DFT results

| compound | system | method | shift in the cell's dipole toward the vacuum after the step and purge of any gaseous product, referenced to the pre-step surface [e Å] |
|---|---|---|---|
| hydroxylated α-cristobalite SiO₂(101) (single silanols, 4.9 OH/nm²) | reaction O-SiH3* + OH → O-SiH2(OH)* + H (ligand's substitution by a radical; following O-H* + SiH3(NiPr2) → O-SiH3* + HNiPr2; the grafted Si is bonded to one O of the surface), periodic cell with a 1.63 nm² cross section | r2SCAN+rVV10 | -0.05 |